Computed values

Calculations on the recoil ejection of H from the surface of Si(111), with one H on each top Si atom, then modified (added HCl: 0.9 per nm²) (kick along the outward normal to the H atom, which has 1 H-Si bond to the surface and is outermost, 1.15 nm² cell at 0 K) with r2SCAN molecular dynamics (remark: this method missed its lab check on differences between elements' cohesive energies) yield a threshold recoil energy Eth of 3.50 eV and a minimum recoil energy for ejection over the removal energy at frozen geometry of 1.01.
Calculations on the recoil ejection of Ge from the surface of adsorbate-free buckled-dimer Ge(100)-p(2×2) surface (kick 50° from the outward normal at a random open azimuth to the outermost Ge, which has 3 Ge–Ge bonds to the surface, 1.28 nm² cell at 0 K) with r2SCAN molecular dynamics (remark: this method missed its lab check on differences between elements' cohesive energies; a weaker kick sends it skimming sideways, and might free it in the end) yield a threshold recoil energy Eth of 10.7 eV and a minimum recoil energy for ejection over the removal energy at frozen geometry of 2.07.
Calculations on the recoil ejection of H2O from the surface of amorphous HfO2 with 6.7 OH per nm², then modified (added HF: 6.7 per nm²) (H₂O kicked as a whole along the outward surface normal, no covalent bonds to the surface, H outermost, 1.19 nm² cell, 0 K) with r2SCAN molecular dynamics (remark: not checked against measurements; may be off, as the trajectory didn't conserve energy well; a learned potential made the glass; the threshold for a recoil of one of its atoms alone could be quite different) yield a threshold recoil energy Eth of 0.991 eV and a minimum recoil energy for ejection over the removal energy at frozen geometry of 0.93.